Computed values

At the PBE level, a substitutional selenium impurity at the phosphorus site (Se_P) (next to 1 B) in GaB2P3 (P3m1, No. 156) (1 in every 12 substituted) (remark: doubtful: it includes the strain energy of another functional's geometry) shows a substitution energy E_sub of 0.8 eV.
At the SevenNet-l3i5 (machine-learned potential) level, a substitutional oxygen impurity at the carbon site (O_C) in cubic TaC (1 in every 16 substituted) shows a substitution energy E_sub of -1.1 eV.
According to vdW-DF, a substitutional phosphorus impurity at the selenium site (P_Se) (site 1 of 2) in Mo2SSe2Te (P3m1, No. 156) (1 in every 8 substituted) (remark: doubtful: it includes the strain energy of another functional's geometry) has a substitution energy E_sub of 1.1 eV.
At the r2SCAN level, a substitutional rhenium impurity at the niobium site (Re_Nb) in sulvanite Cu3NbSe4 (1 in every 4 substituted) shows a substitution energy E_sub of 3.6 eV.
According to LDA, In substituting for Ge (site 1 of 3) in Ge3Si (P-6m2) (1 in 24) has a substitution energy E_sub of 0.9 eV.
According to r2SCAN+SOC, a substitutional antimony impurity at the germanium site (Sb_Ge) in WGeSi (I4mm, No. 107) (1 in every 9 substituted) (remark: doubtful: it includes the strain energy of another functional's geometry) has a substitution energy E_sub of 1.7 eV.
At the PET-OMat-S (machine-learned potential) level, Bi substituting for Sn in SnGeSi8 (R3m) (1 in 4) shows a substitution energy E_sub of 1.0 eV.
At the MACE-MPA-0 (machine-learned potential) level, a substitutional manganese impurity at the copper site (Mn_Cu) in β-CuI (P63mc, No. 186) (1 in every 18 substituted) shows a substitution energy E_sub of 0.3 eV.
At the PBE+D3 level, Ge substituting for Ga in GaAlO3 (R3c) (1 in 8) (remark: doubtful: it includes the strain energy of another functional's geometry) shows a substitution energy E_sub of 2.5 eV.
According to PET-OMat-S (machine-learned potential), a substitutional cesium impurity at the barium site (Cs_Ba) in BaCaAl8 (Cmmm, No. 65) (1 in every 4 substituted) has a substitution energy E_sub of 2.1 eV.
According to PBEsol, a substitutional gallium impurity at the aluminum site (Ga_Al) (4-fold site) in Al2CTe (R3m, No. 160) (1 in every 32 substituted) has a substitution energy E_sub of 0.4 eV.
At the r2SCAN+rVV10 level, a substitutional vanadium impurity at the molybdenum site (site 2 of 2) in δ-MoN (P63mc, No. 186) (1 in every 16 substituted) shows a substitution energy E_sub of -1.3 eV.
At the MS2 level, a substitutional arsenic impurity at the silicon site (As_Si) (site 2 of 2) in Ge5Si (P3m1, No. 156) (1 in every 6 substituted) (remark: doubtful: it includes the strain energy of another functional's geometry) shows a substitution energy E_sub of 0.4 eV.
At the revPBE level, P substituting for N in CuAu-ordered GaAlN2 (P-4m2) (1 in 16) (remark: doubtful: it includes the strain energy of another functional's geometry) shows a substitution energy E_sub of 2.8 eV.
According to PBE+D3, a substitutional germanium impurity at the phosphorus site (Ge_P) (next to 4 Al) in InAl2P2As (P3m1, No. 156) (1 in every 8 substituted) (remark: doubtful: it includes the strain energy of another functional's geometry) has a substitution energy E_sub of 1.8 eV.
At the PET-OMat-S (machine-learned potential) level, Hf substituting for Zr in ZrCoNiSi2 (I-4m2) (1 in 5) shows a substitution energy E_sub of 0.3 eV.
At the optB88-vdW level, zinc at a substitutional site (Zn_Pt) in fcc Pt (1 in every 27 substituted) (remark: doubtful: it includes the strain energy of another functional's geometry) shows a substitution energy E_sub of -1.4 eV.
At the PBE level, N substituting for O in CdO (P42/mnm) (1 in 16) (remark: doubtful) shows a substitution energy E_sub of 4.5 eV.
At the PBE+D3(BJ) level, a substitutional arsenic impurity at the selenium site (As_Se) (site 1 of 2) in MoSSe (P-6m2, No. 187) (1 in every 12 substituted) shows a substitution energy E_sub of 1.4 eV.
According to LDA, a substitutional copper impurity at the iridium site (Cu_Ir) in PdCoIr2Si8 (Cmmm, No. 65) (1 in every 4 substituted) has a substitution energy E_sub of 1.9 eV.
At the r2SCAN+rVV10 level, a substitutional silicon impurity at the aluminum site (Si_Al) (site 1 of 2) in GaAl4P5 (Cm, No. 8) (1 in every 12 substituted) (remark: doubtful: it includes the strain energy of another functional's geometry) shows a substitution energy E_sub of 2.0 eV.
According to AM05, In substituting for Zn in Cd2ZnTe3 (P3m1) (1 in 4) has a substitution energy E_sub of 0.4 eV.
According to LDA, a substitutional iodine impurity at the tellurium site (I_Te) in TaMoS2Te2 (P-6m2, No. 187) (1 in every 8 substituted) (remark: doubtful: it includes the strain energy of another functional's geometry) has a substitution energy E_sub of -0.4 eV.
According to PBEsol, a substitutional hafnium impurity at the titanium site (Hf_Ti) in cubic TiH2 (1 in every 16 substituted) has a substitution energy E_sub of 0.1 eV.